Computed values

| compound | symmetry | theory | energy of formation [eV per atom] |
|---|---|---|---|
| Fe2Pt3Pd3 | P4mm | GGA-PBEsol | -0.13 |